Calculated properties

interstitial O at the asymmetric 53° grain boundary (12 -10 -2 3)/(-4 -6 10 13) in hcp Ru, site ranked 65 of 161 from the most stable by a learned potential, 0.77 solute atoms per nm² by DFT (PBEsol) (remark: not checked against measurements) -> segregation energy from its most stable site in bulk Ru (negative if bound) -1.11 eV